Simulation summary

DD-PBE0 on HSE06 geometries gives the point defect Ir_Al in wurtzite AlN (charge +1, spin 1/2, about C1 symmetry, nucleus: Al with 4 N at 1.87 to 1.92 Å, 3.17 Å from the atom with the most spin) an e²qQ/h of ²⁷Al of 3.68 MHz and a site spin magnetisation (Voronoi-cell integration) of 0.008 electrons.
PBEsol on HSE06 geometries predicts that the point defect Mo_Al in alpha-Al2O3 (R-3c, no. 167) (charge +2, spin 1/2, about C1 symmetry, nucleus: Al with 6 O at 1.80 to 2.06 Å, 2.89 Å from the atom with the most spin) has an e²qQ/h of ²⁷Al of -3.14 MHz and a site spin magnetisation (Voronoi-cell integration) of 0.006 electrons.